First-principles data

At the transition-state theory on r²SCAN+rVV10 level, an isolated Ir adatom at an Ta-alloyed B-type step edge on Ir(111) (Ta in alternate edge sites) (remark: this method missed its lab check on barriers; the program warned about an electronic state; the added element's arrangement is assumed; the prefactor is assumed, and may be tenfold off) shows an exchange rate per path for step descent at 25 °C of 110000 s⁻¹.
According to harmonic transition-state theory on rev-vdW-DF2, the reaction Sc(MeCp)3* → Sc(MeCp)2* + (MeCp)* on Al/Sc-terminated Al3Sc(111) precovered with 2.5 CH3CH(CH2)CH3 per nm² (2.03 nm² cell) (remark: this method missed its lab check on clean surfaces' barriers; the barrier may be too high, as the path starts above the reactants' lowest state; only an estimate, as no saddle converged; may be too fast, as any rise to the separated fragments isn't counted) has a log10 of the rate constant of the forward reaction in s⁻¹ at 200 °C of -1.6, a log10 of the rate constant of the forward reaction in s⁻¹ at 300 °C of 0.9 and a log10 of the rate constant of the forward reaction in s⁻¹ at 400 °C of 2.6.
At the GGA-PBEsol level, layered hexagonal ZnO, held flat, with Ga substituted on 4.17% of cation sites and 2.08% of cation sites left vacant for charge compensation (stress-free, one quasi-random Zn45Ga2O48 cell) shows a lattice parameter a of 3.408 Å and a c-axis lattice constant of 4.476 Å.
At the DD-PBE0 on HSE06 geometries level, an Al_Zr-Y_Hf pair in HfO₄Zr (space group No. 7) (polar orthorhombic phase, Hf and Zr in alternate (001) planes, charge -1, spin 1/2, about C1 symmetry, nucleus: O with 2 Zr at 2.02 to 2.26 Å and 1 Hf at 2.14 Å, 2.59 Å from the atom with the most spin) (remark: this charge is never the stable one) shows a ¹⁷O A_iso of -13.7 MHz, an anisotropic part b of the ¹⁷O hyperfine interaction (A∥ = a_iso + 2b) of -13.5 MHz, a ¹⁷O quadrupole coupling constant of 1.69 MHz and a spin-up minus spin-down electron count in the atom's Voronoi cell of 0.077 electrons.
At the DD-r²SCAN level, Cu on Zr's site in monoclinic ZrO2 (space group P21/c) (net spin 0 μB at charge -1 and 1 μB at charge -2) (remark: the spin is unsure; the host also self-traps holes; such barriers missed their lab check, and real ones can be far lower) shows a classical hole capture barrier at charge -2 from the configuration coordinate diagram of 0.07 eV and a Marcus barrier for hole capture in charge state -2 of 0.05 eV.
According to r²SCAN molecular dynamics, one impact of a neutral 25 eV Ar atom on low-quartz SiO₂(0001) with 9.7 geminal silanols per square nanometre, in which 6.3 OH per square nanometre have been exchanged for F (incident along the normal, on a line that passes 0.42 Å from F at the top and 1.70 Å from H 0.1 Å below the top, slab at 0 K, depths below the host's highest atom, negative above it) (remark: the total energy wasn't well conserved; one trajectory, not a mean) has a kinetic energy of the projectile at t = 1.2 fs of 25.01 eV, a kinetic energy of the projectile at t = 7.1 fs of 24.85 eV, a kinetic energy of the projectile at t = 13 fs of 23.06 eV, a kinetic energy of the projectile at t = 20.4 fs of 11.17 eV, a kinetic energy of the projectile at t = 34 fs of 3.17 eV and a kinetic energy of the projectile at t = 50.2 fs of 2.68 eV.
According to optB86b-vdW, a bilayer of GaSe-type Ga2SeTe (Te-Ga-Ga-Se from the bottom) on SnSe2 sliding from AbC AbbA to AbC BccB stacking (sites lettered from the bottom, anions in capitals, strained to a common lattice) (remark: not checked against measurements) has an in-plane lattice constant of 3.883 Å.
According to BEEF-vdW on rescaled rev-vdW-DF2 geometries, substitutional H at the Mo site 0.1 Å below the Mo/Si-terminated (110) surface of tetragonal MoSi₂ (H sits at the side of the vacancy, whose formation is included) (remark: the same calculation in rev-vdW-DF2 missed its lab check on pure metals) has a substitution energy E_sub, H on Mo site, μ_H = ½ μ(H₂, gas), μ_Mo = μ(bulk Mo) of 1.51 eV and a segregation energy relative to the equivalent site 4.6 Å below the surface (negative if this site is favored) of -3.04 eV.
At the HSE level, a B_Si-B_Si pair in sinoite (N₂OSi₂) (charge -1, spin 1/2, about C1 symmetry, nucleus: Si with 1 O at 1.62 Å and 3 N at 1.71 to 1.79 Å, 1.79 Å from the atom with the most spin) (remark: the isotropic part lacks core polarization) shows a weakest principal silicon-29 hyperfine coupling of 32.2 MHz, a ²⁹Si A-tensor principal component of second-largest magnitude of 33.5 MHz and a largest-magnitude principal component of A(²⁹Si) of 34.2 MHz.
According to r²SCAN+rVV10 on rev-vdW-DF2 geometries, an ordered monolayer of the amine C12H27N (R-NH2 → RNH2*, R = dodecyl) on clean palladium (111) surface (3.81 molecules per nm², 1 per cell) (remark: this kind of calculation missed its lab check; r2SCAN+rVV10's magnetism here may be an artefact; such changes were mostly too negative) has a coating-induced work function change of -2.75 eV.
At the r²SCAN-D4//ωB97X-D3(BJ) level, the product complex of the gas-phase ligand exchange MoO2(CH3)Cl + Al(CH3)3 → MoO2(CH3)2 + Al(CH3)2Cl (singlet) (remark: not checked against measurements) shows a H − H(separated reactants) at 298 K of -154.5 kJ mol⁻¹.
At the ωB97M-V/C-PCM//B3LYP-D4 level, Si–Si bond scission by NH₂O⁻ in water for the silicon model cluster Si(SiH₃)₃–SiH₃ (3 further explicit waters, etchant at 1 mol/L, associative path) (remark: this method missed its lab check) shows a Gibbs free energy of the reactant complex relative to the separated reactants at 25 °C of 29.4 kJ mol⁻¹, a Gibbs energy of activation Δ‡G for TS1 measured from the isolated reactants (formation of the Si-O bond, 25 °C) of 33.9 kJ mol⁻¹, a Gibbs free energy at 25 °C of adduct intermediate Int1 referenced to the infinitely separated reactants of 15.7 kJ mol⁻¹, a relative Gibbs energy of TS2 (Si-Si cleavage, 25 °C, separated reactants = 0) of 70.4 kJ mol⁻¹, a Gibbs energy of the 2nd intermediate with respect to the infinitely separated reactants at 25 °C (bond ruptured, new group attached to the centre) of 52.3 kJ mol⁻¹ and a ΔG(separated reactants → H-transfer TS3) at 25 °C of 81.9 kJ mol⁻¹.